Simulation summary

[r²SCAN] TaNb3VN5 (space group No. 156), neutral N-site vacancy (site 4 of 5), supercell of 40 atoms: average displacement of first-nearest-neighbor atoms away from the defect site = 0.014 Å, largest host-atom relaxation distance = 0.025 Å
[r²SCAN] MgCu5 (space group No. 191), neutral Mg-site vacancy, supercell of 36 atoms: average displacement of first-nearest-neighbor atoms away from the defect site = -0.095 Å, largest host-atom relaxation distance = 0.095 Å
[r²SCAN] YPd7 (space group No. 225), neutral Y-site vacancy, supercell of 32 atoms: average displacement of first-nearest-neighbor atoms away from the defect site = -0.078 Å, largest host-atom relaxation distance = 0.078 Å
[r²SCAN] Ca2RuPt3Si4 (space group No. 115), neutral Ca antisite on the Si site (site 2 of 3), supercell of 40 atoms: average displacement of first-nearest-neighbor atoms away from the defect site = 0.258 Å, largest host-atom relaxation distance = 0.265 Å